Calculated properties

## Al6NiZn2 (P31m, No. 157), neutral Al monovacancy (4-fold site), 27-atom cell, chemical potentials of the pure elements
DFT-LDA results
remark: doubtful: it includes the strain energy of another functional's geometry
defect formation energy: 1.33 eV

## AlAu (P-6m2, No. 187)
optB88-vdW results
near-Fermi-level density of states (DOS, window half-width ≈ 0.4 eV): 0.276 states/eV per atom

## BaSrTe2 (P4/mmm), (110) surface, 13.6 Å film
r2SCAN meta-GGA results
ionization energy: 4.55 eV

## Ag7AuCa2P4 (Pm, No. 6)
DFT (PBEsol) results
volume per atom: 18.0 A^3/atom

## SnGe2 (I41/amd), (001) surface, 9.0 Å film, hydrogen-capped
N12 results
ionization energy: 4.37 eV

## In2PPt8 (P4/mmm, No. 123)
DFT (PBEsol) results
near-Fermi-level density of states (DOS, window half-width ≈ 0.4 eV): 0.456 states/eV per atom

## Hf5Ru6Sn (Immm, No. 71)
r2SCAN meta-GGA results
volume per atom: 16.8 A^3/atom

## GePtU (Imm2, No. 44)
HSE06 hybrid DFT results
magnetization M: 0.74 Bohr magnetons per atom

## LaSSeY (R3m, No. 160)
HSE12s results
near-Fermi-level density of states (DOS, window half-width ≈ 0.4 eV): 0.363 states/eV per atom

## ordered Hg0.75Zn0.25S (P-43m, No. 215)
HSE06 hybrid DFT results
calculated width of the largest electronic gap close to E_F: 1.017 eV
calculated HOMO-LUMO energy gap ΔE_HL: 1.017 eV

## BeP2 (C2/c, No. 15), (001) slab, 7.5 Å slab
HSE06 hybrid DFT results
E_surf: 1.46 J m-2

## AgCaGeNi (P4/nmm, No. 129), (100) slab, 7.9 Å slab
MS-B86bl results
remark: doubtful: it includes the strain energy of another functional's geometry
E_surf: 0.75 J m-2

## Mo2NiRu3 (P-6m2, No. 187)
DFT (PBEsol) results
magnetization M: 0.03 Bohr magnetons per atom

## Al4AsIn2Sb5 (P1, No. 1), Zn at the In position (next to 1 As and 3 Sb), 1 of 4 replaced
DFT (PBEsol) results
remark: doubtful
energy of substitution: 0.34 eV

## MoReS4 (Pm, No. 6), atomically thin sheet, 1L
HSE06+D3(BJ) results
effective mass of electrons: 1.14 m_e

## Ga2Ni5Si (I4/mmm, No. 139), neutral Si monovacancy, 32-atom cell, chemical potentials of the pure elements
HSE06 hybrid DFT results
remark: doubtful: it includes the strain energy of another functional's geometry
defect formation energy: 3.52 eV

## Bi2CoLa4 (I4/mmm, No. 139), (100) slab, 7.4 Å slab
SevenNet-l3i5 (machine-learned potential) results
E_surf: 0.35 J m-2

## Y2Sc5AlN8 (C2/m), O substituting for N (next to 4 Sc and 2 Y), 1 in 16
r2SCAN meta-GGA results
energy of substitution: -3.14 eV

## ordered In0.5Ga0.5Se0.5Te0.5 (P63mc, No. 186)
MS1 results
hole effective mass m_h* harmonically averaged over directions: 0.262 m_e

## As2Ga3P (C222, No. 21), Sn at the Ga position (next to 2 As and 2 P), dopant: Sn, 8.33%
HSE06 hybrid DFT results
calculated width of the largest electronic gap close to E_F: 1.302 eV
calculated HOMO-LUMO energy gap ΔE_HL: 0.000 eV

## AlCTi3 (Pm-3m, No. 221)
BEEF-vdW results
near-Fermi-level density of states (DOS, window half-width ≈ 0.4 eV): 0.708 states/eV per atom

## Nb4BC7 (P-6m2)
r2SCAN meta-GGA results
remark: doubtful: the cell and its end members may not have kept one structure
energy relative to the composition-weighted average of NbB2 and NbC2 in their P63/mmc forms: -63.38 meV/atom

## Rh3Ni7 (C2/m), (110) surface, 13.8 Å film
DFT (PBEsol) results
near-Fermi-level density of states (DOS, window half-width ≈ 0.2 eV): 1.647 states/eV per atom
spin polarisation near the Fermi level: -37.68 %
largest atomic spin magnetic moment: 0.786 Bohr magnetons

## BeTe2Zn (Cm, No. 8), neutral Zn monovacancy (site 1 of 2), 32-atom supercell
r2SCAN meta-GGA results
mean outward displacement of first-shell atoms from the defect site: -0.123 Å
largest displacement of a host atom: 0.182 Å

## AlIn5N6Zr12 (P-62m, No. 189)
PET-OMat-S (machine-learned potential) results
transverse acoustic velocity v_T in polycrystalline form: 3.093 km/s
Debye temperature Θ_D from the average sound velocity: 394.7 K

## Bi3Se4 (R-3m, No. 166), P at the Se position (6-fold site), 1 of 16 replaced
PBEsol+D3(BJ) results
near-Fermi-level density of states (DOS, window half-width ≈ 0.4 eV): 0.320 states/eV per atom

## Sc4PdNi3 (R-3m), (10-10) surface, 6.5 Å film
HSE06 hybrid DFT results
remark: doubtful: it includes the strain energy of another functional's geometry
E_surf: 1.52 J m-2

## Ag2Al2Sr (I4/mmm, No. 139)
DFT-LDA results
calculated E_gap: 0.00 eV

## Cs2GeF2BrCl3 (Fmm2)
r2SCAN meta-GGA results
volume per atom: 29.2 A^3/atom

## Pt2TeSe (P-6m2)
LDA (VWN) results
near-Fermi-level density of states (DOS, window half-width ≈ 0.4 eV): 0.565 states/eV per atom

## Ce2CuInPt (Pmc21, No. 26)
r2SCAN+D3(BJ)-ATM+SOC results
remark: doubtful: the average over energy may be far from the value at the Fermi level itself, and can even change the other way
near-Fermi-level density of states (DOS, window half-width ≈ 0.4 eV): 2.956 states/eV per atom

## Nb2Ru3Y (P4/mmm, No. 123)
DFT (PBEsol) results
incompressibility: 167 GPa